Calculated properties

- ordered Ga$_{0.75}$Al$_{0.25}$N [Pm], ε$_{biax}$ = -3% in the (001) plane: GGA-PBE directionally averaged hole effective mass (harmonic mean) 0.566 mₑ, total energy per atom referenced to zero strain 25.17 meV atom⁻¹, average of the two in-plane principal stresses (tension taken as positive) -11.95 GPa
- LaNbO4 [P-4m2], at 12 GPa: GGA-PBEsol directionally averaged hole effective mass (harmonic mean) 1.808 mₑ
- GaO$_{8}$P$_{2}$Sc [P$\bar{4}$], ε$_{biax}$ = +2% in the (001) plane: GGA-PBE (remark: doubtful) directionally averaged hole effective mass (harmonic mean) 5.046 mₑ
- β-O$_{2}$Sb [C2/c]: GGA-PBEsol directionally averaged hole effective mass (harmonic mean) 1.264 mₑ